Calculated properties

crystal & space group & system & theory & remark & result \\
\hline
rutile stannic oxide & - & Au_Sn center, global-minimum configuration found for each charge state & HSE & the supercell may bias an open shell's anisotropy; a doubtful electronic state; it may have changed its form; not checked against measurements & CTL (+1/0) referenced to the valence band edge, +2% in-plane biaxial strain on (001) 1.719 eV \\
Ru2Al3 & No. 139 & Y_Ru center, Δμ_i ≤ 0 and vacancy E_f ≥ 0 as the only bounds on the rich limits, no limits from other compounds & r²SCAN & not checked against measurements & heat of solution of bulk yttrium at the Ru-rich limit 2.85 eV; heat of solution of bulk yttrium at the Al-rich limit 0.94 eV \\
dissociation of adsorbed SiH2Br2 into adsorbed SiH2Br and adsorbed Br on the Si-terminated (021) surface of ZrSi2 (c < a < b setting) & - & - & optB88-vdW//rev-vdW-DF2 & not checked against measurements & energy of reaction with all species adsorbed separately -1.62 eV \\
aluminium arsenide & - & Ca_i center, minimum-energy geometry along the jump path & r²SCAN & not checked against measurements & one third of the trace of the isotropic elastic dipole tensor, Tr(P)/3, in the +2 charge state with the Fermi energy at the valence-band edge (positive if the defect expands the lattice) 10.9 eV \\
EtOH adsorbed on bare Si(111), with adatoms and rest atoms (2×2) & - & molecular adsorption, coverage 0.65 nm⁻² & ωB97M-V//r²SCAN+rVV10 & the same calculation in r2SCAN+rVV10 missed its lab check & adsorption energy (negative if bound) -0.83 eV \\
P-4m2 phase of GaAlAs2 with beryllium substituted for 6.25% of its aluminum atoms (6.8×10²⁰ dopants per cm³) & - & non-SOC calculation, ordered alloy host at its undoped r2SCAN lattice constants, periodic neutral impurity array & HSE06 on r²SCAN geometries & not checked against measurements & relative band velocity at E_F (doped/undoped, with the dopant-array band-folding correction) 1; spectral weight of the unfolded band at the Fermi surface 98 %; fraction of the band's weight on beryllium at the Fermi surface 0.9 %; band weight on replaced host atom (undoped, at FS) 0.5 % \\
Al2O3/GaN(0001) stack & - & Al atom (bonded to 5 O at 1.81 to 1.98 Å; 2.3 Å from the defect's centre; 2.2 Å into the amorphous Al2O3 from the interface at the Ga face (0001) of GaN) at an O vacancy (charge +2; 1.1 Å into the amorphous Al2O3 from the interface at the Ga face (0001) of GaN) in a stack & HSE & one small model of the interface; the glass has partly ordered; includes a wider rearrangement of the stack & IAO partial charge on Al in the ground state 1.33 e \\
a rearranged form of amorphous Al2O3 with OH, after adsorbing 0.9 HCl per nm² & - & 1.11 nm² cell & r²SCAN+rVV10 & a rebuilt layer, which a real surface needn't reach; one patch of a glass that a learned potential made & surface-modification-induced change in vacuum level relative to the electrostatic potential at the slab center 0.17 eV \\
a single Mo adatom on two layers of pseudomorphic Ru on Pt(111) & - & - & r²SCAN+rVV10 & this method missed its lab check on metal adatoms; the program warned about an electronic state; the added element's arrangement is assumed & adatom adsorption energy E_ads (gas-phase atom as zero, negative if bound) -4.900 eV \\
cubic yttrium(III) oxide & - & Sc_Y center, charge +1, spin 1/2, on the Y site with 6 O at a mean 2.28 Å, about C1 symmetry, nucleus: O with 1 Sc at 2.29 Å and 3 Y at 2.34 to 2.64 Å, with the most spin & HSE & - & p-orbital spin population in the atom's PAW sphere 0.629 electrons \\
gallium zinc oxide (amorphous, 1 Ga per 1 Zn) & - & O atom (bonded to 2 Ga and 1 Zn; 3.00 Å from the defect) at interstitial H (charge +1; as a hydroxyl; nearest metals Ga at 2.4 Å, Ga at 2.4 Å, Zn at 2.5 Å, Zn at 2.6 Å and Zn at 2.9 Å) & r²SCAN & not checked against measurements; a learned potential made the glass; without the cell's charged background, about 0.2 eV higher per unit of positive charge; with the core hole its sign may differ & initial-state O 1s core-level shift (CLS) from the mean O binding energy in the defect-free film -0.11 eV; O 1s binding energy shift in the initial-state approximation, relative to the same atom without the defect 0.36 eV \\
amorphous Ga-Zn oxide (Ga:Zn = 2:1) & - & Ga atom (bonded to 4 O; 3.87 Å from the defect) at an O vacancy holding two H (charge +2; as one H on metal and a hydroxyl; the missing O was bonded to 2 Ga and 1 Zn; nearest metals Ga at 1.8 Å, Ga at 1.9 Å, Zn at 3.2 Å, Ga at 3.4 Å and Ga at 3.5 Å) & LAK on r²SCAN geometries & such values missed their lab check; a learned potential made the glass & nuclear quadrupole coupling constant C_Q of ⁷¹Ga -21.6 MHz \\
GeAsSe & No. 52 & K_i center & HSE & this charge state isn't settled & nearest-neighbour K–Se distance, charge state +1 2.92 Å; nearest-neighbour K–Se distance, charge state -1 2.93 Å \\
cubic zinc-blende GaN with 8.33% of the cations substituted by Li and 16.7% by Hf & - & zero external stress, random alloy modelled by one Ga36Hf8Li4N48 SQS & DFT-LDA & not checked against measurements & a-axis lattice parameter 4.534 Å \\
near-interface O interstitial in Si4O5N2/Si(001) & - & 0.6 Å into the Si from interface 1, bonded to 2 Si at charge 0 & HISS & one site in one model; shallow levels aren't counted & stable charge state throughout the Si band gap 0.00 e \\
amorphous InGaZnO4 of low density (5.24 g/cm³) & - & O atom (bonded to 2 In and 1 Ga; 3.04 Å from the defect) at an O vacancy with one H 3.9 Å away (charge -1; as H on metal; the missing O was bonded to 2 In and 1 Ga; the metals nearest to the vacant site are In at 1.6 Å, In at 2.0 Å, In at 2.9 Å, In at 3.5 Å and Ga at 3.5 Å) & HSE06 on r²SCAN geometries & such values missed their lab check; a learned potential made the glass; metals trap two of the electrons, and in HSE06 such forms are almost never as stable as charge +1 & ¹⁷O C_Q 3.78 MHz \\